Computed values

| formula | method | remark | log10 of the doping limit in cm⁻³ |
|---|---|---|---|
| Ge, doped with 10^20.45 cm⁻³ Ga, grown at 600 °C with 10^−4 bar of hydrogen, annealed at 600 °C | VASP (PBEsol with hybrid band edges) | in holes, at the solubility limit | 20.39 |
| SnS, doped with 10^19.7 cm⁻³ Na, grown at 380 °C with anion share 1 and 10^−4 bar of hydrogen, annealed at 350 °C | VASP (PBEsol) | hydrogen from H2 or its compound with the anion, whichever gives it the lower chemical potential; in holes, at the solubility limit | 20.27 |